Computed values

According to r2SCAN meta-GGA, a Ga atom (bonded to 5 O at 1.92 to 2.13 Å) in a-InGaO (In:Ga = 2:1) (defect-free, quenched sample 7) (remark: such values missed their lab check; a learned potential made the glass) has a NQCC C_Q for Ga-71 of 21.8 MHz and a quadrupolar asymmetry parameter η_Q of 0.39.

At the r2SCAN meta-GGA level, a Ga atom (bonded to 4 O at 1.85 to 1.88 Å) in amorphous 1:4:1 indium-gallium-zinc oxide (defect-free, quenched sample 3) (remark: such values missed their lab check; a learned potential made the glass) shows a NQCC C_Q for Ga-71 of 13.8 MHz and a quadrupolar asymmetry parameter η_Q of 0.65.

At the HSE06 on r2SCAN geometries level, a Ga atom (bonded to 4 O at 1.81 to 1.86 Å) (the 2nd highest in coupling of 3 such) in amorphous Ga-Zn oxide (Ga:Zn = 5:1) (defect-free, quenched sample 8) (remark: such values missed their lab check; a learned potential made the glass) shows a NQCC C_Q for Ga-71 of 10.5 MHz.

At the r2SCAN meta-GGA level, a Ga atom (bonded to 5 O at 1.86 to 2.05 Å) in a-InGaO (In:Ga = 1:5) (defect-free, quenched sample 3) (remark: such values missed their lab check; a learned potential made the glass) shows a NQCC C_Q for Ga-71 of -15.1 MHz and a quadrupolar asymmetry parameter η_Q of 0.73.

At the HSE06 on r2SCAN geometries level, a Ga atom (bonded to 4 O; 3.51 Å from the defect) at an O vacancy with one H 2.5 Å away (charge -1; as H on metal; the missing O was bonded to 4 In; the metals nearest to the vacant site are In at 1.9 Å, In at 2.0 Å, In at 2.5 Å, In at 2.7 Å and Ga at 3.6 Å) in low-density amorphous InGaZnO₄ (5.53 g/cm³) (remark: such values missed their lab check; a learned potential made the glass; metals trap two of the electrons, and in HSE06 such forms are almost never as stable as charge +1; includes a lasting rearrangement of the glass) shows a NQCC C_Q for Ga-71 of -12.4 MHz.

According to HSE06 on r2SCAN geometries, a Ga atom (bonded to 4 O; 3.77 Å from the defect) at interstitial H (charge -1; as H on metal; nearest metals Ga at 1.7 Å, In at 2.2 Å, Ga at 2.8 Å, Zn at 2.9 Å and In at 3.0 Å) in amorphous 2:3:1 indium-gallium-zinc oxide (remark: such values missed their lab check; a learned potential made the glass; usually not the lowest form at this charge; includes a lasting rearrangement of the glass) has a NQCC C_Q for Ga-71 of 18.2 MHz.

At the HSE06 on r2SCAN geometries level, a Ga atom (bonded to 4 O at 1.82 to 1.88 Å) in amorphous 1:3:6 indium-gallium-zinc oxide (defect-free, quenched sample 7) (remark: such values missed their lab check; a learned potential made the glass) shows a NQCC C_Q for Ga-71 of -14.7 MHz.

According to LAK on r2SCAN geometries, a Ga atom (bonded to 4 O; 3.63 Å from the defect) at interstitial H (charge -1; as a hydroxyl; nearest metals Ga at 2.4 Å, Ga at 2.4 Å, Ga at 2.6 Å, Ga at 2.9 Å and Ga at 3.0 Å) in a-GaZnO (Ga:Zn = 2:1) (remark: such values missed their lab check; a learned potential made the glass; metals trap two of the electrons; includes a lasting rearrangement of the glass) has a NQCC C_Q for Ga-71 of 14.7 MHz.

According to HSE06 on r2SCAN geometries, a Ga atom (bonded to 5 O at 1.91 to 2.00 Å) in a-InGaO (In:Ga = 1:2) (defect-free, quenched sample 3) (remark: such values missed their lab check; a learned potential made the glass) has a NQCC C_Q for Ga-71 of -13.4 MHz.

According to HSE06 on r2SCAN geometries, a Ga atom (bonded to 5 O at 1.86 to 2.15 Å) in amorphous Ga2O3 (defect-free, quenched sample 6) (remark: such values missed their lab check; a learned potential made the glass) has a NQCC C_Q for Ga-71 of -21.3 MHz.

According to HSE06 on r2SCAN geometries, a Ga atom (bonded to 5 O at 1.88 to 2.06 Å) in a-InGaO (In:Ga = 1:1) (defect-free, quenched sample 8) (remark: such values missed their lab check; a learned potential made the glass; the sign means little, as η is near 1) has a NQCC C_Q for Ga-71 of -16.5 MHz.

According to HSE06 on r2SCAN geometries, a Ga atom (bonded to 4 O at 1.82 to 1.89 Å) in a-GaZnO (Ga:Zn = 1:1) (defect-free, quenched sample 8) (remark: such values missed their lab check; a learned potential made the glass) has a NQCC C_Q for Ga-71 of 19.2 MHz.

At the r2SCAN meta-GGA level, a Ga atom (bonded to 4 O; 3.84 Å from the defect) at interstitial H (charge -1; as a hydroxyl; nearest metals Zn at 2.4 Å, Zn at 2.5 Å, Zn at 2.5 Å, Ga at 2.5 Å and Zn at 2.9 Å) in amorphous 1:1:2 indium-gallium-zinc oxide (remark: such values missed their lab check; a learned potential made the glass; it may ionize in a larger cell; metals trap two of the electrons, and in HSE06 such forms are almost never as stable as charge +1) shows a NQCC C_Q for Ga-71 of -7.8 MHz and a quadrupolar asymmetry parameter η_Q of 0.21.

According to HSE06 on r2SCAN geometries, a Ga atom (bonded to 4 O at 1.81 to 1.99 Å) in amorphous 3:2:1 indium-gallium-zinc oxide (defect-free, quenched sample 3) (remark: such values missed their lab check; a learned potential made the glass) has a NQCC C_Q for Ga-71 of -30.1 MHz.

According to r2SCAN meta-GGA, a Ga atom (bonded to 4 O at 1.81 to 1.91 Å) in amorphous In-Ga-Zn oxide (In:Ga:Zn = 1:2:1) (defect-free, quenched sample 5) (remark: such values missed their lab check; a learned potential made the glass) has a NQCC C_Q for Ga-71 of 12.0 MHz and a quadrupolar asymmetry parameter η_Q of 0.30.

At the r2SCAN meta-GGA level, a Ga atom (bonded to 6 O at 1.93 to 2.16 Å) in amorphous In-Ga oxide (In:Ga = 3:1) (defect-free, quenched sample 8) (remark: such values missed their lab check; a learned potential made the glass) shows a NQCC C_Q for Ga-71 of 20.0 MHz and a quadrupolar asymmetry parameter η_Q of 0.23.